Compound & Space group & System & Method & Remark & VBM depth below vacuum [eV] \\
\hline
BiSbSeTe$_2$ & No. 160 & two-dimensional crystal, 3-layer & HSEsol & doubtful & 4.97 \\